First-principles data

We ran SOGGA on a neutral Ga antisite on the Ag site (site 2 of 2) in monoclinic Ag₆ZnGa₅ [C2/m, monoclinic] (36-atom cell, from the pure elements) (remark: doubtful: it includes the strain energy of another functional's geometry) and found that its formation energy is 0.12 eV.

When a neutral Sn antisite on the Bi site in tetragonal Au₂Ag₂SnBi [I4mm, tetragonal] (30-atom cell) is calculated with DFT-PBEsol, the density of states within about 0.4 eV of the Fermi energy is 0.338 states/eV per atom.